Simulation summary

| formula | case | theory | remark | result |
|---|---|---|---|---|
| reaction Ti(N(CH3)2)(NH3)(Cp)* → Ti(HN(CH3)2)(NH2)(Cp)* on N/Ti-terminated TiN(100) | - | rev-vdW-DF2 | further bonds break past the saddle | TS N···H distance (bond cleavage) 1.33 Å; N-H bond length in the transition state (forming bond) 1.37 Å; modulus of the imaginary harmonic frequency of the transition structure on a rigid slab 1313 cm-1; transition-state net Bader charge of the adsorbate 0.02 e; ΔE$_{ZPE}$‡ for the forward reaction -0.12 eV |
| the reaction NH3* → NH2* + H* on Ru(0001) precovered with 1.9 (Cp) per nm² | 1.59 nm² cell | rev-vdW-DF2 | - | TS N···H distance (bond cleavage) 1.55 Å; modulus of the imaginary harmonic frequency of the transition structure on a rigid slab 1157 cm-1; transition-state net Bader charge of the adsorbate -0.29 e; ΔE$_{ZPE}$‡ for the forward reaction -0.26 eV |
| the reaction CH3NH* → CH3N* + H* on Rh(111) | - | rev-vdW-DF2 | - | TS N···H distance (bond cleavage) 1.40 Å; modulus of the imaginary harmonic frequency of the transition structure on a rigid slab 1047 cm-1; transition-state net Bader charge of the adsorbate -0.28 e; ΔE$_{ZPE}$‡ for the forward reaction -0.17 eV |
| the reaction NH2NH* → NH2N* + H* on Mo/N-terminated β-Mo2N(001) | - | rev-vdW-DF2 | - | TS N···H distance (bond cleavage) 1.48 Å; modulus of the imaginary harmonic frequency of the transition structure on a rigid slab 1255 cm-1; transition-state net Bader charge of the adsorbate -0.76 e; ΔE$_{ZPE}$‡ for the forward reaction -0.19 eV |
| surface step CNH(ads) → CN(ads) + H(ads) on CsCl-structured RuSi(110) with mixed Ru/Si termination | - | rev-vdW-DF2 | - | TS N···H distance (bond cleavage) 1.53 Å; modulus of the imaginary harmonic frequency of the transition structure on a rigid slab 917 cm-1; transition-state net Bader charge of the adsorbate -0.41 e; ΔE$_{ZPE}$‡ for the forward reaction -0.17 eV |
| the reaction Hf(NH2)Cl4* → Hf(NH)Cl4* + H* on Hf/N-terminated HfN(100) | - | rev-vdW-DF2 | the program warned about an electronic state | TS N···H distance (bond cleavage) 1.44 Å; modulus of the imaginary harmonic frequency of the transition structure on a rigid slab 1388 cm-1; transition-state net Bader charge of the adsorbate -1.10 e; ΔE$_{ZPE}$‡ for the forward reaction -0.15 eV |
| surface reaction hfac(ads) + NH$_3$(ads) → Hhfac(ads) + NH$_2$(ads) on Cu(111) | Hhfac: hexafluoroacetylacetone (enol), hfac: hexafluoroacetylacetonate | rev-vdW-DF2 | - | TS N···H distance (bond cleavage) 1.60 Å; O-H bond length in the transition state (forming bond) 1.07 Å; modulus of the imaginary harmonic frequency of the transition structure on a rigid slab 254 cm-1; transition-state net Bader charge of the adsorbate -0.65 e; ΔE$_{ZPE}$‡ for the forward reaction -0.08 eV |
| the reaction NH3* + O* → NH2* + OH* on Ni/Si-terminated NiSi(010) (axes b < a < c) | - | rev-vdW-DF2 | - | TS N···H distance (bond cleavage) 1.08 Å; H-O bond length in the transition state (forming bond) 1.66 Å; modulus of the imaginary harmonic frequency of the transition structure on a rigid slab 53 cm-1; transition-state net Bader charge of the adsorbate -1.44 e; ΔE$_{ZPE}$‡ for the forward reaction -0.02 eV |
| N$_2$H$_4$* → NH$_2$NH* + H* on W(110) | - | rev-vdW-DF2 | - | TS N···H distance (bond cleavage) 1.39 Å; modulus of the imaginary harmonic frequency of the transition structure on a rigid slab 1401 cm-1; transition-state net Bader charge of the adsorbate -0.36 e; ΔE$_{ZPE}$‡ for the forward reaction -0.22 eV |
| NH$_2$NH* → NH$_2$N* + H* on Mo(110) | - | rev-vdW-DF2 | - | TS N···H distance (bond cleavage) 1.39 Å; modulus of the imaginary harmonic frequency of the transition structure on a rigid slab 1281 cm-1; transition-state net Bader charge of the adsorbate -0.73 e; ΔE$_{ZPE}$‡ for the forward reaction -0.20 eV |
| the reaction CH2CNH* → CH2CN* + H* on Al-terminated RuAl(100) | - | rev-vdW-DF2 | - | TS N···H distance (bond cleavage) 1.74 Å; modulus of the imaginary harmonic frequency of the transition structure on a rigid slab 869 cm-1; transition-state net Bader charge of the adsorbate -1.96 e; ΔE$_{ZPE}$‡ for the forward reaction -0.21 eV |
| the reaction CH2NH* → CH2N* + H* on Si-terminated Mo5Si3(110) | - | rev-vdW-DF2 | - | TS N···H distance (bond cleavage) 1.39 Å; modulus of the imaginary harmonic frequency of the transition structure on a rigid slab 1270 cm-1; transition-state net Bader charge of the adsorbate -1.17 e; ΔE$_{ZPE}$‡ for the forward reaction -0.19 eV |
| the reaction N2H4* + F* → NH2NH* + HF* on N-terminated ε-TaN(10-11) | - | rev-vdW-DF2 | a reactant or product has no intact minimum | TS N···H distance (bond cleavage) 2.27 Å; H-F bond length in the transition state (forming bond) 0.95 Å; modulus of the imaginary harmonic frequency of the transition structure on a rigid slab 285 cm-1; transition-state net Bader charge of the adsorbate -0.52 e; ΔE$_{ZPE}$‡ for the forward reaction -0.11 eV |
| surface decomposition of CHNH$_2$* to CHNH* + H* on the Al termination of θ-CuAl$_2$(001) | - | rev-vdW-DF2 | - | TS N···H distance (bond cleavage) 1.54 Å; modulus of the imaginary harmonic frequency of the transition structure on a rigid slab 1040 cm-1; ΔE$_{ZPE}$‡ for the forward reaction -0.24 eV |
| H-loss step CH$_2$NH$_2$* → CH$_2$NH* + H* on the ScSi(010) slab (Sc/Si-terminated, bulk cell edges c < a < b) | - | rev-vdW-DF2 | - | TS N···H distance (bond cleavage) 1.58 Å; modulus of the imaginary harmonic frequency of the transition structure on a rigid slab 1067 cm-1; transition-state net Bader charge of the adsorbate -1.10 e; ΔE$_{ZPE}$‡ for the forward reaction -0.23 eV |
| surface reaction NH$_3$* → NH$_2$* + H* on the Si-terminated PtSi(011) surface (axes b < a < c) | - | rev-vdW-DF2 | - | TS N···H distance (bond cleavage) 1.46 Å; modulus of the imaginary harmonic frequency of the transition structure on a rigid slab 1398 cm-1; transition-state net Bader charge of the adsorbate -0.44 e; ΔE$_{ZPE}$‡ for the forward reaction -0.19 eV |
| NH$_3$(a) → NH$_2$(a) + H(a) on the Si-terminated (111) face of TiSi$_2$, Strukturbericht C54 | - | rev-vdW-DF2 | - | TS N···H distance (bond cleavage) 1.39 Å; modulus of the imaginary harmonic frequency of the transition structure on a rigid slab 1217 cm-1; transition-state net Bader charge of the adsorbate -0.51 e; ΔE$_{ZPE}$‡ for the forward reaction -0.18 eV |
| NH$_3$* dissociation into NH$_2$* + H* on the Ir(111) surface at an acac coverage of 3.1 nm⁻² | 1.61 nm² cell, acac: acetylacetonate | rev-vdW-DF2 | the layer has a lower arrangement that the search missed; the layer rearranges into a lower form than its reference; the search may have missed a lower arrangement of the layer | TS N···H distance (bond cleavage) 1.58 Å; modulus of the imaginary harmonic frequency of the transition structure on a rigid slab 985 cm-1; transition-state net Bader charge of the adsorbate -0.10 e; ΔE$_{ZPE}$‡ for the forward reaction -0.25 eV |
| surface reaction NH$_3$(ads) + Cl(ads) → NH$_2$(ads) + HCl(ads) on γ-TiAl(110), Al-terminated | - | rev-vdW-DF2 | - | TS N···H distance (bond cleavage) 1.78 Å; H-Cl bond length in the transition state (forming bond) 1.37 Å; modulus of the imaginary harmonic frequency of the transition structure on a rigid slab 256 cm-1; transition-state net Bader charge of the adsorbate -0.87 e; ΔE$_{ZPE}$‡ for the forward reaction -0.15 eV |
| surface reaction HN(CH$_3$)$_2$* → N(CH$_3$)$_2$* + H* on the Si-terminated IrSi(011) surface (axes b < a < c) | - | rev-vdW-DF2 | - | TS N···H distance (bond cleavage) 1.47 Å; modulus of the imaginary harmonic frequency of the transition structure on a rigid slab 1075 cm-1; transition-state net Bader charge of the adsorbate -0.35 e; ΔE$_{ZPE}$‡ for the forward reaction -0.23 eV |
| surface reaction NH$_3$* + Br* → NH$_2$* + HBr* on the Al-terminated Al$_3$Ti(110) surface | - | rev-vdW-DF2 | a lower path, on which other bonds change too, may exist | TS N···H distance (bond cleavage) 1.68 Å; H-Br bond length in the transition state (forming bond) 1.55 Å; modulus of the imaginary harmonic frequency of the transition structure on a rigid slab 347 cm-1; transition-state net Bader charge of the adsorbate -0.87 e; ΔE$_{ZPE}$‡ for the forward reaction -0.16 eV |